Task: estimate the SevenNet-0 (machine-learned potential) result for Pd6Si2Ge in P3 (remark: doubtful: it relaxed to a cell whose proportions differ from the given one's by over 8%).
Answer: bulk modulus 153 GPa

Q: What does GGA-PBE give for K2Sr8Si3S5 in Fmm2?
A: The volume is 30.4 Å³ per atom.

Task: estimate the GGA-PBEsol result for HfW2N3 in P-3m1 (fixed HfNb2N3 cell).
Answer: mean distance to the nearest neighbour 2.182 Å and mean distance from the W site to its 6 nearest neighbours 2.200 Å

Task: estimate the GGA-PBEsol result for CuAu-ordered Ga2AsSb ((001)-plane biaxial strain: +3%, cell clamped out of plane).
Answer: mean distance to the nearest neighbour 2.583 Å, shortest distance from Sb to its first shell of neighbours 2.663 Å and longest distance from Sb to its first shell of neighbours 2.663 Å

Q: What does GGA-PBEsol give for Cu3SiTe in Pmmm?
A: The density of states within about 0.2 eV of the Fermi level is 0.508 states/eV per atom.

Task: estimate the PBE+D3(BJ) result for MoReS2Te2 in P3m1.
Answer: volume 20.0 Å³ per atom

Task: estimate the r²SCAN result for cadmoselite (cadmium selenide).
Answer: elastic constant C33 82.35 GPa, elastic constant C44 12.93 GPa, Poisson's ratio (Hill average) 0.368, longitudinal speed of sound in a polycrystal 3.616 km/s, transverse speed of sound in a polycrystal 1.651 km/s and elastic Debye temperature 180.3 K
Experimentally, it has a C33 of 84.5 GPa (wurtzite), a C44 of 13.17 GPa (hexagonal), a Poisson's ratio of 0.37, a longitudinal speed of sound of 3.86 km/s (300 K), a transverse speed of sound of 1.54 km/s (single crystal, 300 K, piezoelectrically active shear mode) and a Debye temperature of 180 K.

Q: What does GGA-PBE give for a free-standing 2D crystal of Sn2SSe (uniaxial strain ε_yy = +0.8%, y in-plane and ⊥ shortest lattice vector)?
A: The lattice constant a is 4.124 Å, the lattice constant b is 4.505 Å, the mean distance to the nearest neighbour is 2.677 Å, the height between the outermost atoms is 8.474 Å, the shortest distance from S to its first shell of neighbours is 2.614 Å and the longest distance from S to its first shell of neighbours is 2.708 Å.

Q: What does GGA-PBEsol give for InGa2AlO6 in R3 (remark: doubtful)?
A: The hole mass (harmonic mean over directions) is 1.601 m_e.

Q: What does PET-OMat-S (machine-learned potential) give for Mg2ReB6 in P6/mmm?
A: The elastic constant C44 is 84.36 GPa.

Task: estimate the PBEsol+SOC result for a free-standing 2D crystal of HfNbSe4 (ε_yy = +1%, other strain components zero, y in-plane and ⊥ shortest lattice vector) (remark: doubtful).
Answer: density of states within about 0.2 eV of the Fermi level 0.433 states/eV per atom

Q: What does GGA-PBEsol give for Mn2Ir4HgGe in R-3m ((0001)-plane biaxial strain: +3%, cell clamped out of plane)?
A: The net moment is 1.02 μB per atom.

Task: estimate the WC result for NiCu in I41/amd (+2.25% biaxial strain in the (001) plane, other dimensions held) (remark: doubtful: it includes the strain energy of another functional's geometry).
Answer: energy relative to the unstrained cell 30.71 meV/atom

Q: What does PET-OMAD-S (machine-learned potential) give for Hf3TiC4 in Pmmm (remark: without LO-TO splitting)?
A: The top optical phonon is 696 cm⁻¹.

Task: estimate the GGA-PBEsol result for In2Ga2SeTe3 in Pmm2.
Answer: volume 25.8 Å³ per atom

Q: What does PET-OMat-S (machine-learned potential) give for Co2AgCu2 in R-3m?
A: The energy of formation is 0.16 eV per atom.